Task: estimate the r2SCAN+SOC result for the (001) surface of ZrRh8Sb2 (Immm) (12.1 Å film) (remark: doubtful: it includes the strain energy of another functional's geometry).
Answer: γ_surf 1.8 J/m²

Task: estimate the PET-OMat-S (machine-learned potential) result for the (110) surface plane of tetragonal ordered InP0.5Sb0.5 (I-42d) (slab thickness = 6.6 Å).
Answer: γ_surf 0.5 J/m²

Q: What does r²SCAN give for orthorhombic LaAu3Al3 (Pmmn)?
A: The volume is 19 Å3/atom.

Task: estimate the SevenNet-l3i5 (machine-learned potential) result for the (010) surface plane of monoclinic ordered In0.8Al0.2P0.4Sb0.6 (Cm) (slab thickness = 4.4 Å).
Answer: γ_surf 0.4 J/m²